{"compound": "hexagonal La2O3", "space_group": "P-3m1", "system": "Co on La's site, net spin 3 μB at charge -1 and 2 μB at charge -2, in a metastable form at charge -2", "method": "DD-r²SCAN", "remark": "it has rearranged away from the named sites; one vibration describes it poorly; such values missed their lab check", "Huang–Rhys factor in charge state -1, starting from the geometry of charge state -2": 47, "effective phonon energy at charge -1, -1/-2 configuration coordinate [meV]": 34, "effective phonon energy at charge -2, -1/-2 configuration coordinate [meV]": 18}
{"compound": "adsorbed cyclo-CH(SiH2)CHCHCHCH on the Si-terminated (210) surface of HfSi (indexed with b < c < a)", "method": "r²SCAN+rVV10//rev-vdW-DF2", "remark": "the same calculation in rev-vdW-DF2 missed its lab check", "formation energy relative to SiH4(g), CH4(g) and H2(g) [eV]": 5.14}
{"compound": "Ca-substituted Pbca HfO2 (antipolar orthorhombic), Ca/(all cations) = 6.25%, compensating O vacancy site fraction = 3.12%", "system": "in-plane lattice fixed to the polar phase's (111) plane at 0% biaxial strain, most stable orientation of this phase, one Hf30Ca2O62 special quasirandom structure", "method": "r²SCAN+rVV10", "average effective coordination number of Ca": 5.8, "mean bond length of calcium atoms [Å]": 2.310, "average effective coordination number of Hf": 6.6, "mean bond length of hafnium atoms [Å]": 2.128, "average effective coordination number of O": 3.4, "mean bond length of oxygen atoms [Å]": 2.132}
{"compound": "Ni-doped Σ7 (0001) twist grain boundary of hcp Ru", "system": "solute in place of Ru, solute density per area 2.26 nm⁻²", "method": "PBEsol + Landauer transport", "remark": "the same calculation in r2SCAN missed its lab check on pure metals' clean boundaries; the solute changed the boundary's structure; may not be converged", "excess specific resistance relative to the clean boundary [fΩ m²]": 0.009, "area-normalized resistance [fΩ m²]": 0.634, "average electron reflection coefficient [%]": 51.5, "Landauer conductance per unit area [×10¹⁵ S/m²]": 0.8126}
{"compound": "amorphous Si3N4 with 4.3 NH2 and 4.3 NH per nm²", "system": "etch step (*N)2(*NH)Si(NH2) + HF(g) → (*N)(*NH)SiF(NH2) + *NH (HF breaking the Si-N back bond (to *N), with a neighbouring group of the surface as the proton's relay), at the Si that starts bonded to N at 1.71, N at 1.71, N at 1.81 and N at 1.85 Å, whose 1.85 Å bond breaks, 1.16 nm² cell", "method": "HSE06-D3(BJ)//r²SCAN+rVV10", "remark": "not checked against measurements; a proton is already shared or passed in the adsorbed state; one patch of a glass that a learned potential made; one site of one small amorphous model; the surface is metastable, as it has a lower form", "E_ads of the reactant (negative if bound) [eV]": -0.86}
{"compound": "orthorhombic Mo2C", "space_group": "Pbcn", "system": "bound S–vacancy pair, with the vacancy on the Mo site,, S with 4 Mo and 2 C neighbors, host C shifted to off-lattice positions", "method": "r²SCAN", "lowest of the three local vibrational mode energies of S (host atoms fixed) [meV]": 30, "intermediate ħω of the three localized S modes in a rigid host lattice [meV]": 37, "energy of the highest of the three local vibrational modes of S in a frozen host lattice [meV]": 38}
{"compound": "initially adsorbate-free Cu(111) slab with F added at an areal density of 6.1 nm⁻²", "system": "recoil ejection of CuF from the surface, kick along the outward normal to the group CuF as a whole with ligands that it shared with its neighbours, which has 9 Cu-Cu and 2 F-Cu bonds to the surface and whose Cu lies 1.44 Å below the highest atom, 0.66 nm² cell at 0 K", "method": "r²SCAN+rVV10 on r²SCAN geometries", "remark": "the same calculation in r2SCAN missed its lab check on differences between elements' cohesive energies", "neutral CuF removal energy at frozen geometry [eV]": 5.32}
{"compound": "reaction of HF with Sn(OH)–OSnOH (model compound for SnO) that cleaves the Sn–O linkage in aqueous solution", "system": "3 additional explicit H₂O, etchant at 1 mol L⁻¹, path starting with binding of the new group at the metal center", "method": "LC-ωPBE-D3(BJ)/SMD//B3LYP-D4", "remark": "this method missed its lab check; no saddle was found, so a constrained structure stands in for it; includes the metal's uptake of water; the metal may hold too few waters; forms with a further bridge, which can be much lower, were left out", "ΔG(isolated reactants → transition state 2) for cleavage of the Sn–O bond at 25 °C [kJ mol⁻¹]": -85.7}
{"compound": "wurtzite AlN", "space_group": "P63mc", "system": "Sb on N's site, net spin 0 μB at charge +6 and 1 μB at charge +5", "method": "HISS", "remark": "one charge is never the lowest (negative U); an unsure charge correction; such values missed their lab check", "lattice relaxation energy in charge state +6, starting from the relaxed structure of charge state +5 [eV]": 1.17, "Huang–Rhys factor in charge state +6, starting from the geometry of charge state +5": 33, "effective phonon energy at charge +6, +6/+5 configuration coordinate [meV]": 31, "lattice relaxation energy in charge state +5, starting from the relaxed structure of charge state +6 [eV]": 1.21, "Huang–Rhys factor in charge state +5, starting from the geometry of charge state +6": 34, "effective phonon energy at charge +5, +6/+5 configuration coordinate [meV]": 31}
{"compound": "triclinic ordered GeSe0.75S0.25", "space_group": "P-1", "system": "Rh dopant on a Ge site, ordered alloy, host site 2i (neighbors: 1 × S, 2 × Se, ⟨d⟩ = 2.53 Å)", "method": "r²SCAN+rVV10", "remark": "this charge state isn't settled", "minimum Rh–Ge interatomic distance in charge state -1 [Å]": 2.46, "Rh off-site displacement, q = -1 [Å]": 0.93}
{"compound": "an O vacancy in amorphous In-Ga-Zn oxide (In:Ga:Zn = 4:1:1)", "system": "Fermi level at the conduction band minimum, against ½O2", "method": "HISS", "remark": "a learned potential made the glass; not checked against measurements", "SD of E_form over sites (charge state +2) [eV]": 0.57}
{"compound": "a-Si2N2O (1.7 NH2 nm⁻², 3.4 OH nm⁻², 3.4 NH nm⁻²)", "system": "etch step (*NH)2(*O)SiF + HF(g) → (*NH)(*O)SiF2 + *NH2 (HF breaking the Si-N back bond), Si–F = 1.59 Å, Si–O = 1.64 Å and Si–N = 1.69/1.71 Å at the reacting Si before scission of its 1.71 Å bond, 1.18 nm² supercell", "method": "r²SCAN+rVV10", "remark": "not checked against measurements; one patch of a glass that a learned potential made; one site of one small amorphous model; the surface is metastable, as it has a lower form", "E_ads of the reactant (negative if bound) [eV]": -0.99}